Computed values

Task: estimate the DFT-PBE result for InAlPAs in R3m.
Answer: theoretical max. energy gap near EF 0.604 eV and theoretical HOMO-LUMO gap 0.604 eV

Q: What does DFT (LDA) give for lead on the manganese site (Pb_Mn) in TaMnSe2Te2 in No. 187 (site fraction 1/4) (remark: not the ground state)?
A: The density of states N(E) averaged over approximately EF ± 0.4 eV is 0.702 states/eV per atom, the spin polarisation in the vicinity of the Fermi level is -1.92 % and the highest spin magnetic moment among all atomic sites is 2.567 Bohr magnetons.

Task: estimate the DFT-PBEsol result for a neutral gallium vacancy defect (Vac_Ga) (site 1 of 2) in scandium gallium aluminum nitride ScGa2Al3N6 in No. 8 (cell size N_atoms = 36).
Answer: net spin magnetisation per cell 3 Bohr magnetons and highest spin magnetic moment among all atomic sites 0.452 Bohr magnetons

Q: What does DFT-PBE give for the (11-20) surface of PbSnSSe in R3m (6.4 Å film)?
A: The valence band maximum below the vacuum level is 4.38 eV.

Q: What does PET-OMAD-S (machine-learned potential) give for LaLuB12 in Fm-3m?
A: The mean atomic volume is 9.9 Å³ per atom.

Task: estimate the DFT-PBE result for a (100)-oriented surface of FeB-type zirconium monogermanide (7.1 Å thick film).
Answer: γ_surf 1.97 J/m²

Task: estimate the DFT-PBEsol result for iron on the manganese site (Fe_Mn) in rutile manganese difluoride (site fraction 1/8).
Answer: net spin magnetisation per cell 1 Bohr magnetons and highest spin magnetic moment among all atomic sites 4.096 Bohr magnetons

Task: estimate the r2SCAN+rVV10 result for intermetallic Ni3Cu3Al2 in No. 166 (remark: doubtful: it includes the strain energy of another functional's geometry).
Answer: E_form -0.26 eV/atom